According to HSE06 hybrid DFT, Rb4NaH5 (R-3m, rhombohedral) has a computed minimum direct band gap of 3.965 eV.

According to r2SCAN meta-GGA, post-perovskite iron(III) oxide (Cmcm, orthorhombic) (+1.2% isotropic strain within the (010) plane) has a longest O bond length in the first coordination shell of 2.058 angstrom and an out-of-plane strain ε_⊥ for the (010) orientation of -0.844 %.

According to r2SCAN meta-GGA, Rb2AgTlF6 (C2/m) (+2% uniaxial strain along [100], other dimensions held) has a strain energy E_s of 0.847 meV/atom and a tension-positive uniaxial stress of 1.209 GPa.

According to DFT (PBEsol), Cr8InGa (P4/m, tetragonal) (under +4.5% shear between [110] and [001]) has a DOS within ~0.2 eV of E_F of 0.278 states/eV per atom, a largest single-site spin moment (m_max) of 1.133 μB, a strain energy E_s of 9.871 meV/atom and a tangential stress of 5.576 GPa.

At the r2SCAN+rVV10 level, C4H8CuN2O4 (P21/c, monoclinic) (pressure: 6 GPa) shows a largest single-site spin moment (m_max) of 0.642 μB.

According to r2SCAN meta-GGA, CaO6Br2 (C2/c, monoclinic) has a transverse sound velocity v_t of the polycrystalline aggregate of 2.167 km/s and a Debye temperature from elastic wave velocities of 291.2 K.

At the rev-vdW-DF2 level, SnPt3S8 (C2/m, monoclinic) (+2.4% isotropic strain within the (100) plane) shows a volume of 19.5 Å^3/atom.

At the r2SCAN meta-GGA level, NbPt3 (Pmmn, orthorhombic) (+1% isotropic strain within the (100) plane) shows a DOS within ~0.2 eV of E_F of 0.560 states/eV per atom, a strain energy E_s of 4.350 meV/atom and an avg. in-plane stress (+ = tension) of 4.382 GPa.